Stillinger-Weber (force field) gives Cd$_{8}$TeSe$_{4}$S$_{3}$ (P3m1, #156) a volume of 27.3 Å³ per atom.
r²SCAN gives CaIr2SiGe (P4/nmm) a volume of 17.3 Å³ per atom.